DFT results

| Crystal | Space group | System | Functional | Remark | Result |
|---|---|---|---|---|---|
| ScNiSn | P-62m | cell and coordinates from the r²SCAN meta-GGA | PBEsol + Boltzmann transport with a constant relaxation time | the same calculation in r2SCAN missed its lab check on Hall coefficients for a constant mean free path; so anisotropic that a polycrystal's value can lie far from the mean | ordinary weak-field Hall coefficient at 295 K (negative if electron-like) (field along a) 1.96 ×10⁻¹⁰ m³/C; ordinary weak-field Hall coefficient at 295 K (negative if electron-like) (field along c) 18.0 ×10⁻¹⁰ m³/C; ordinary weak-field Hall coefficient at 295 K (negative if electron-like) (averaged over directions) 7.30 ×10⁻¹⁰ m³/C |
| isolated neutral Ni–Te atom pair | - | lowest-energy electronic solution found | scalar-relativistic r²SCAN | - | highest occupied orbital energy (2.2 Å apart) -5.20 eV |
| protonolysis reaction SiF4(g) + CH3OH(g) → SiF3OCH3(g) + HF(g) | - | - | PW6B95-D3(BJ)//ωB97X-D3(BJ) | - | reaction enthalpy at 298 K 26.5 kJ/mol |
| the reaction CHNCH* → HCN* + CH* on Al/Co-terminated CoAl(110) | - | - | rev-vdW-DF2 | this method missed its lab check | activation barrier from the adsorbed reactant 0.50 eV |